Computed values

Formula, Symmetry, Functional, Magnetic moment per atom [μB per atom]
ordered Na0.5Li2.5BN2, No. 65, DFT (r2SCAN), 0.00
BaMn5O6, No. 5, r²SCAN+U, 0.00
Br2Hf2Os, No. 139, r²SCAN+rVV10, 0.06
Ge2NiPd, No. 11, DFT (r2SCAN), 0.00